At the DFT (PBE) level, Mn substituting for Co in B20 CoSi [P213] (1 in 16) (remark: doubtful: the moment doesn't fit the electron count, so bands are partly filled on this k-mesh) shows a net spin moment of the cell of 1.729 μB and a largest spin moment on one atom of 0.573 μB.
At the DFT (PBE) level, a neutral Ge-on-Si antisite (site 1 of 5) in Ge3Si5 [Cm] (32-atom cell) shows a calculated widest gap near the Fermi level of 0.543 eV and a calculated gap between filled and empty levels of 0.543 eV.
According to DFT (PBEsol), the Mo$_\text{Ti}$ defect in TiNbRu$_2$ [Fm-3m] (x_Mo = 12.5%) (remark: doubtful) has a density of states within about 0.4 eV of the Fermi level of 0.880 states/eV per atom.
According to PBEsol+U, InVO3 [R-3] has a volume of 22.0 Å³ per atom.
According to MACE-MPA-0+D3(BJ) (machine-learned potential), a neutral Zr vacancy in tetragonal ZrOS [P4/nmm] (48-atom cell, from the pure elements) has a formation energy of 6.19 eV.
According to PET-OMat-S+D3(BJ) (machine-learned potential), a neutral S-on-Se antisite (site 2 of 3) in Se5S [C2] (36-atom cell, Se-rich) has a formation energy of 0.02 eV.
At the DFT (PBE) level, the Cu$_\text{i}$ (q = 0) defect in TaMoS$_2$Se$_2$ [P-6m2] (24 atoms per supercell) shows a density of states within about 0.4 eV of the Fermi level of 0.267 states/eV per atom.
At the PBE+D3(BJ) level, TaMoS$_2$Te$_2$ [Cm] shows a mean spacing of the layers of 6.542 Å.
At the r2SCAN meta-GGA level, L10 NiZn [P4/mmm] shows a density of states within about 0.2 eV of the Fermi level of 0.303 states/eV per atom.
At the PW91 level, the (11-20) facet of InGaAsSb [R3m] (film 4.4 angstroms in thickness) (remark: doubtful: it includes the strain energy of another functional's geometry) shows a surface energy of 0.36 J/m².
According to PET-OMat-S (machine-learned potential), Cu$_3$Ni [Pm-3m] has a bulk modulus of 157 GPa.
According to PBE0, WS2 [P63/mmc] has a calculated widest gap near the Fermi level of 2.232 eV and a calculated gap between filled and empty levels of 2.232 eV. Measurements on it find a band gap of 1.35 eV (indirect).
At the DFT (PBE) level, Au$_3$Cd [Pm-3m] shows a formation energy of -0.13 eV per atom.
According to PBE0@PBE, a sheet of In$_5$GaTe$_3$Se$_3$ [Cm] (thickness of 2 layers) has a calculated band gap of 2.21 eV.
At the r²SCAN+D3(BJ)-ATM level, ordered Si$_{0.5}$Ge$_{0.5}$O$_2$ [P1] shows a mean electronic relative permittivity of 2.151 and a long-wavelength refractive index (mean over directions) of 1.466.
At the AM05 level, the (001) facet of MgAl$_4$ [C2/m] (film 18.7 angstroms in thickness) shows a density of states within about 0.2 eV of the Fermi level of 0.429 states/eV per atom.
According to DFT (PBE), the (010) facet of ScCu$_3$In$_2$O$_6$ [C2/m] (film 4.9 angstroms in thickness) has an ionization potential of 4.52 eV.
According to SCAN, the Ga$_\text{Si}$ defect (site 1 of 2) in α-silicon nitride [P31c] (1 out of 12) (remark: doubtful: the moment doesn't fit the electron count, so bands are partly filled on this k-mesh) has a net spin moment of the cell of 0.500 μB and a largest spin moment on one atom of 0.124 μB.
According to BLYP, the (010) surface of SnGeO4 [Cmmm] (6.6 Å film) has an ionization potential of 7.40 eV.
At the HSE06 hybrid DFT level, the (10-10) facet of wurtzite aluminum phosphide (film 10.0 angstroms in thickness) shows an electron affinity of 3.61 eV.
According to PBE+D4, hexagonal close-packed zinc has a density of states within about 0.4 eV of the Fermi level of 0.210 states/eV per atom.
At the RPBE+D3 level, Mg substituting for In in InGaAl2N4 [P-42m] (1 in 4) (remark: doubtful: it includes the strain energy of another functional's geometry) shows a substitution energy of -0.46 eV.
At the DFT (PBEsol) level, Y$_2$Al$_3$GaN$_6$ [P1] shows a density of 4.552 g/cm³, a mean distance to the nearest neighbour of 1.952 Å, a lattice constant a of 5.134 Å, a lattice constant b of 5.776 Å, a lattice constant c of 5.838 Å and a mean distance from Al to its 4 nearest neighbours of 1.895 Å.
According to Stillinger-Weber (force field), CdHg$_2$Zn$_2$Te$_5$ [Cm] has a lowest optical phonon at the zone centre (negative if imaginary) of 42.53 cm⁻¹.